DFT results

Measurements on TiO2 (I41/amd) find a formation enthalpy of -939.7 kJ/mol (anatase, 298 K). When anatase TiO2 in I41/amd is calculated with vdW-DF2, the E_form is -3.37 eV/atom.